Calculations on a neutral Mo vacancy in MoSn2 in I4/mcm (24-atom cell, Mo-rich) with DFT-PBEsol yield a formation energy of 0.91 eV.
Calculations on a neutral Ga-on-Cd antisite (site 1 of 3) in Cd3Ga2GeO8 in Cm (28-atom cell, from the pure elements) with BEEF-vdW yield a formation energy of -2.06 eV.
Calculations on the $\mathrm{C_{i}}^{×}$ defect in Au$_{10}$Zn$_{2}$Bi in P-1 (26-atom supercell, elemental reference states) with DFT-r2SCAN yield a formation energy of 3.37 eV.
With DFT (LDA), we obtain for the $\mathrm{Pt_{S}}^{×}$ defect in HfPtS$_{2}$Se$_{2}$ in P-3m1 (24-atom supercell, elemental reference states) (remark: doubtful: it includes the strain energy of another functional's geometry) a formation energy of 2.47 eV.
Calculations on the $\mathrm{Al_{Ti}}^{×}$ defect in TiFe$_{3}$Al$_{2}$ in P4/mmm (24-atom supercell, elemental reference states) with SevenNet-0 (machine-learned potential) yield a formation energy of 0.31 eV.
Calculations on the $\mathrm{V_{Ca}}^{×}$ defect (13-fold site) in Ca$_{9}$Bi$_{3}$N$_{2}$ in P-3m1 (28-atom supercell, elemental reference states) with DFT-r2SCAN yield a formation energy of 0.37 eV.
With PET-MAD-S 1.6 (machine-learned potential), we obtain for the $\mathrm{Ga_{Hf}}^{×}$ defect (site 2 of 2) in Hf$_{4}$CuGaC$_{2}$ in P-6m2 (32-atom supercell, elemental reference states) a formation energy of 2.08 eV.
With rVV10, we obtain for a neutral C interstitial in NbIr7 in Fm-3m (32-atom cell, Ir-rich) (remark: doubtful: it includes the strain energy of another functional's geometry) a formation energy of 3.02 eV.
With DFT-r2SCAN, we obtain for the $\mathrm{H_{i}}^{×}$ defect in CaMgIn in I4/mmm (30-atom supercell, elemental reference states) a formation energy of -0.25 eV.
Calculations on a neutral Co-on-Pd antisite in Ti4Co3Pd in R-3m (32-atom cell, from the pure elements) with PET-OMat-S (machine-learned potential) yield a formation energy of -0.07 eV.
Calculations on the $\mathrm{Ti_{Cu}}^{×}$ defect (site 2 of 2) in TiCu$_{6}$Al$_{6}$ in C2/m (26-atom supercell, elemental reference states) with DFT-PBEsol yield a formation energy of 1.24 eV.
Calculations on the $\mathrm{V_{Ag}}^{×}$ defect in AgCu$_{7}$ in P2/m (32-site supercell, μ_Cu at the Cu-rich limit) with DFT-PBEsol yield a formation energy of 1.11 eV.
With MS-PBEl, we obtain for the $\mathrm{V_{In}}^{×}$ defect (site 2 of 2) in Ti$_{12}$PtIn$_{3}$ in P4/mmm (32-atom supercell, elemental reference states) (remark: doubtful: it includes the strain energy of another functional's geometry) a formation energy of 3.69 eV.
With DFT-HSE06, we obtain for the $\mathrm{V_{Zr}}^{×}$ defect (14-fold site) in Zr$_{6}$FeSi$_{2}$ in P31m (27-atom supercell, elemental reference states) (remark: doubtful: it includes the strain energy of another functional's geometry) a formation energy of 2.53 eV.
With r²SCAN+D4, we obtain for the $\mathrm{Bi_{Sr}}^{×}$ defect in Sr$_{2}$LuBiO$_{6}$ in C2/m (30-atom supercell, elemental reference states) a formation energy of 5.04 eV.
With MACE-MPA-0 (machine-learned potential), we obtain for the $\mathrm{V_{O}}^{×}$ defect (next to 5 Cd and 1 Zn) in ordered Cd$_{0.75}$Zn$_{0.25}$O in Cmmm (32-atom supercell, elemental reference states) a formation energy of 3.26 eV.
With DFT-PBEsol, we obtain for the $\mathrm{V_{O}}^{×}$ defect (site 5 of 6) in CuZn$_{2}$WO$_{6}$ in P1 (30-atom supercell, elemental reference states) a formation energy of 2.74 eV.
With DFT-r2SCAN, we obtain for the $\mathrm{V_{Ca}}^{×}$ defect (3-fold site) in Ca$_{2}$S in R-3m (24-site supercell, μ_Ca at the Ca-rich limit) a formation energy of 1.69 eV.
With DFT-PBEsol, we obtain for the $\mathrm{P_{Al}}^{×}$ defect in In$_{3}$AlN$_{2}$P$_{2}$ in Pmm2 (32-atom supercell, elemental reference states) a formation energy of 1.59 eV.
Calculations on the $\mathrm{V_{In}}^{×}$ defect in Sc$_{10}$In$_{3}$Sb$_{3}$ in P-62m (32-atom supercell, elemental reference states) with DFT-PBEsol yield a formation energy of 2.58 eV.
With r²SCAN+rVV10, we obtain for the $\mathrm{V_{F}}^{×}$ defect (site 2 of 3) in a sheet of AuCoF$_{6}$ (32-atom supercell, elemental reference states) (remark: doubtful: it includes the strain energy of another functional's geometry) a formation energy of 2.32 eV.
Calculations on the $\mathrm{V_{In}}^{×}$ defect in Sr$_{3}$InO in Pmma (30-atom supercell, elemental reference states) with DFT-HSE06 (remark: doubtful: it includes the strain energy of another functional's geometry) yield a formation energy of 1.21 eV.
With DFT (LDA), we obtain for a neutral Al vacancy in In3Al2As5 in C2/m (30-atom cell, from the pure elements) (remark: doubtful: it includes the strain energy of another functional's geometry) a formation energy of 1.99 eV.
With vdW-DF, we obtain for a neutral In vacancy (next to 4 P) in In2Ga4P5Sb in Cm (36-atom cell, from the pure elements) (remark: doubtful: it includes the strain energy of another functional's geometry) a formation energy of 2.33 eV.